crystal; system; method; remark; log10 of the equilibrium site occupancy (fraction of sites) by the intact molecule at 250 °C, neglecting reactions
amorphous SiO2 with 4.1 OH/nm²; "methoxo(methyl)bis(methylcyclopentadienyl)hafnium adsorbed on a full inhibitor layer of (dimethylamino)trimethylsilane (bound by SiMe3(NMe2) + H* → SiC3H9* + C2H7N; 2.8 per nm²), in-plane cell area 1.45 nm², pressure of the gas 10 Pa"; transition-state theory on ωB97M-V//r2SCAN+rVV10; "not checked against measurements; one patch of a glass that a learned potential made; the slab has a lower form; with estimated vibrations"; -7.6